Simulation summary

Task: estimate the r²SCAN result for V<sub>Sn</sub><sup>0</sup> in TiRh<sub>2</sub>Sn<sub>2</sub> [Pmmn].
Answer: net magnetic moment of the vacancy supercell relative to the pristine supercell -0.37 μ_B

Q: What does r²SCAN give for V<sub>In</sub><sup>0</sup> in Sr<sub>2</sub>InGe [P2<sub>1</sub>/m]?
A: The net magnetic moment of the vacancy supercell relative to the pristine supercell is 0.00 μ_B.

Task: estimate the r²SCAN result for V<sub>Pd</sub><sup>0</sup> in PdPt<sub>3</sub> [I4/mmm].
Answer: net magnetic moment of the vacancy supercell relative to the pristine supercell -3.65 μ_B

Task: estimate the r²SCAN result for V<sub>O</sub><sup>0</sup> in NiCoO<sub>3</sub> [R-3].
Answer: net magnetic moment of the vacancy supercell relative to the pristine supercell 0.00 μ_B

Task: estimate the r²SCAN+rVV10 result for V<sub>Sb</sub><sup>0</sup> in ScSbS<sub>3</sub> [Pnma].
Answer: net magnetic moment of the vacancy supercell relative to the pristine supercell 1 μ_B

Task: estimate the r²SCAN result for V<sub>Cr</sub><sup>0</sup> in KCr<sub>3</sub>S<sub>5</sub> [C2/m].
Answer: net magnetic moment of the vacancy supercell relative to the pristine supercell 3.99 μ_B

Q: What does r²SCAN give for V<sub>Mn</sub><sup>0</sup> in MnPt<sub>5</sub>Sn [P4/mmm]?
A: The net magnetic moment of the vacancy supercell relative to the pristine supercell is -4.67 μ_B.

Task: estimate the r²SCAN result for V<sub>N</sub><sup>0</sup> in Sr<sub>3</sub>GaN<sub>3</sub> [P6<sub>3</sub>/m] (remark: unsure).
Answer: net magnetic moment of the vacancy supercell relative to the pristine supercell 0.00 μ_B